Computed values

Formula; Space group; Method; Longitudinal wave velocity of the polycrystalline aggregate [km s⁻¹]; Transverse elastic wave velocity in the polycrystal [km s⁻¹]; θD from elastic constants [K]
Ba2O6SnZr; Fm-3m, cubic; PBE; 6.354; 3.749; 501.4
ordered InSe0.25S0.75; Pm, monoclinic; PBEsol; 3.272; 1.900; 218.4